Calculated properties

Calculations on gas-phase abstraction from In(CH3)3 by OH to form In(CH2)(CH3)2 and H2O with transition-state theory with Eckart tunneling on CCSD(T)//ωB97X-D3(BJ) (remark: this method's rates of abstraction were about tenfold off measurements; in ωB97M-V at 300 °C it's limited by collisions, so only an upper bound; overstated, as the saddle lies below the reactants; its basis overbinds saddles with such heavy atoms, so the barrier is probably too low) yield a decadic logarithm of the reaction rate constant in cm³ per molecule per second at 100 °C in the high-pressure limit of -9.2, a decadic logarithm of the reaction rate constant in cm³ per molecule per second at 200 °C in the high-pressure limit of -9.2, a decadic logarithm of the reaction rate constant in cm³ per molecule per second at 300 °C in the high-pressure limit of -9.2 and a decadic logarithm of the reaction rate constant in cm³ per molecule per second at 400 °C in the high-pressure limit of -9.2.

With transition-state theory with Eckart tunneling on PW6B95-D3(BJ)//ωB97X-D3(BJ), we obtain for the gas-phase abstraction Cu(acac)2 + CH3 → Cu(CH3C(O)CHC(CH2)O)(acac) + CH4 (acac: acetylacetonate) (remark: not checked against measurements) a decadic logarithm of the reaction rate constant in cm³ per molecule per second at 100 °C in the high-pressure limit of -16.0, a decadic logarithm of the reaction rate constant in cm³ per molecule per second at 200 °C in the high-pressure limit of -15.4, a decadic logarithm of the reaction rate constant in cm³ per molecule per second at 300 °C in the high-pressure limit of -14.9 and a decadic logarithm of the reaction rate constant in cm³ per molecule per second at 400 °C in the high-pressure limit of -14.5.

With transition-state theory with Eckart tunneling on r²SCAN-D4//ωB97X-D3(BJ), we obtain for the gas-phase ligand exchange Ir(EtCp)(cod) + Al(CH3)3 → Ir(CH3)(cod) + Al(EtCp)(CH3)2 (cod: 1,5-cyclooctadiene) (remark: not checked against measurements) a decadic logarithm of the reaction rate constant in cm³ per molecule per second at 100 °C in the high-pressure limit of -31.0, a decadic logarithm of the reaction rate constant in cm³ per molecule per second at 200 °C in the high-pressure limit of -26.3, a decadic logarithm of the reaction rate constant in cm³ per molecule per second at 300 °C in the high-pressure limit of -24.2 and a decadic logarithm of the reaction rate constant in cm³ per molecule per second at 400 °C in the high-pressure limit of -22.9.

Calculations on the gas-phase insertion SiCl(CH3)3 + SiCl2 → CH3SiCl(CH3)SiCl2CH3 with transition-state theory with Eckart tunneling on CCSD(T)//ωB97X-D3(BJ) (remark: the same calculation in ωB97M-V missed its lab check on rates; may be far slower at low pressure) yield a decadic logarithm of the reaction rate constant in cm³ per molecule per second at 100 °C in the high-pressure limit of -31.7, a decadic logarithm of the reaction rate constant in cm³ per molecule per second at 200 °C in the high-pressure limit of -28.3, a decadic logarithm of the reaction rate constant in cm³ per molecule per second at 300 °C in the high-pressure limit of -26.0 and a decadic logarithm of the reaction rate constant in cm³ per molecule per second at 400 °C in the high-pressure limit of -24.4.

Calculations on the gas-phase ligand exchange MoCl5 + BH3 → MoHCl4 + BH2Cl with transition-state theory with Eckart tunneling on PBE0-D3(BJ)//ωB97X-D3(BJ) (remark: not checked against measurements; in ωB97M-V at 300 °C it's limited by collisions, so only an upper bound; overstated, as the saddle lies below the reactants) yield a decadic logarithm of the reaction rate constant in cm³ per molecule per second at 100 °C in the high-pressure limit of -9.2, a decadic logarithm of the reaction rate constant in cm³ per molecule per second at 200 °C in the high-pressure limit of -9.2, a decadic logarithm of the reaction rate constant in cm³ per molecule per second at 300 °C in the high-pressure limit of -9.3 and a decadic logarithm of the reaction rate constant in cm³ per molecule per second at 400 °C in the high-pressure limit of -9.6.

Calculations on vapor-phase H2O addition to MoOCl3 producing Mo(OH)2Cl3 with transition-state theory with Eckart tunneling on r²SCAN-D4//ωB97X-D3(BJ) (remark: not checked against measurements; may be far slower at low pressure) yield a decadic logarithm of the reaction rate constant in cm³ per molecule per second at 100 °C in the high-pressure limit of -21.9, a decadic logarithm of the reaction rate constant in cm³ per molecule per second at 200 °C in the high-pressure limit of -20.3, a decadic logarithm of the reaction rate constant in cm³ per molecule per second at 300 °C in the high-pressure limit of -19.2 and a decadic logarithm of the reaction rate constant in cm³ per molecule per second at 400 °C in the high-pressure limit of -18.4.

Calculations on the gas-phase ligand exchange MoF6 + AlH(CH3)2 → MoHF5 + Al(CH3)2F with transition-state theory with Eckart tunneling on CCSD(T)//ωB97X-D3(BJ) (remark: not checked against measurements; overstated, as the saddle lies below the reactants; the pair may be trapped as a complex; its basis overbinds saddles with such heavy atoms, so the barrier is probably too low) yield a decadic logarithm of the reaction rate constant in cm³ per molecule per second at 100 °C in the high-pressure limit of -13.7, a decadic logarithm of the reaction rate constant in cm³ per molecule per second at 200 °C in the high-pressure limit of -13.7, a decadic logarithm of the reaction rate constant in cm³ per molecule per second at 300 °C in the high-pressure limit of -13.7 and a decadic logarithm of the reaction rate constant in cm³ per molecule per second at 400 °C in the high-pressure limit of -13.7.

Calculations on vapor-phase SiH4 addition to VOCl3 producing VH(SiH3O)Cl3 with transition-state theory with Eckart tunneling on ωB97M-V//ωB97X-D3(BJ) (remark: not checked against measurements; may be far slower at low pressure) yield a decadic logarithm of the reaction rate constant in cm³ per molecule per second at 100 °C in the high-pressure limit of -28.5, a decadic logarithm of the reaction rate constant in cm³ per molecule per second at 200 °C in the high-pressure limit of -25.2, a decadic logarithm of the reaction rate constant in cm³ per molecule per second at 300 °C in the high-pressure limit of -23.1 and a decadic logarithm of the reaction rate constant in cm³ per molecule per second at 400 °C in the high-pressure limit of -21.6.

With transition-state theory with Eckart tunneling on r²SCAN-D4//ωB97X-D3(BJ), we obtain for the gas-phase protolysis Ru(C2H5)Cp(CO)2 + H2O2 → Ru(OOH)Cp(CO)2 + C2H6 (remark: the same calculation in ωB97M-V missed its lab check on rates) a decadic logarithm of the reaction rate constant in cm³ per molecule per second at 100 °C in the high-pressure limit of -37.3, a decadic logarithm of the reaction rate constant in cm³ per molecule per second at 200 °C in the high-pressure limit of -32.5, a decadic logarithm of the reaction rate constant in cm³ per molecule per second at 300 °C in the high-pressure limit of -29.4 and a decadic logarithm of the reaction rate constant in cm³ per molecule per second at 400 °C in the high-pressure limit of -27.1.

Calculations on the vapor-phase conversion of SiH(CH3)3 and Zn(C2H5)2 into SiH(CH2CH3)(CH3)2 and Zn(C2H5)(CH3) by exchange of ligands with transition-state theory with Eckart tunneling on PBE0-D3(BJ)//ωB97X-D3(BJ) (remark: not checked against measurements) yield a decadic logarithm of the reaction rate constant in cm³ per molecule per second at 100 °C in the high-pressure limit of -40.9, a decadic logarithm of the reaction rate constant in cm³ per molecule per second at 200 °C in the high-pressure limit of -35.5, a decadic logarithm of the reaction rate constant in cm³ per molecule per second at 300 °C in the high-pressure limit of -32.0 and a decadic logarithm of the reaction rate constant in cm³ per molecule per second at 400 °C in the high-pressure limit of -29.5.

With transition-state theory with Eckart tunneling on PW6B95-D3(BJ)//ωB97X-D3(BJ), we obtain for the gas-phase oxidative addition RhCl(CO)2 + CH3OH → RhH(CH3O)Cl(CO)2 (remark: the same calculation in ωB97M-V missed its lab check on rates; may be far slower at low pressure) a decadic logarithm of the reaction rate constant in cm³ per molecule per second at 100 °C in the high-pressure limit of -25.9, a decadic logarithm of the reaction rate constant in cm³ per molecule per second at 200 °C in the high-pressure limit of -23.6, a decadic logarithm of the reaction rate constant in cm³ per molecule per second at 300 °C in the high-pressure limit of -22.0 and a decadic logarithm of the reaction rate constant in cm³ per molecule per second at 400 °C in the high-pressure limit of -20.8.

With transition-state theory with Eckart tunneling on ωB97M-V//ωB97X-D3(BJ), we obtain for the gas-phase silylation TaI5 + SiH4 → Ta(SiH3)I4 + HI (remark: not checked against measurements) a decadic logarithm of the reaction rate constant in cm³ per molecule per second at 100 °C in the high-pressure limit of -28.6, a decadic logarithm of the reaction rate constant in cm³ per molecule per second at 200 °C in the high-pressure limit of -25.3, a decadic logarithm of the reaction rate constant in cm³ per molecule per second at 300 °C in the high-pressure limit of -23.2 and a decadic logarithm of the reaction rate constant in cm³ per molecule per second at 400 °C in the high-pressure limit of -21.6.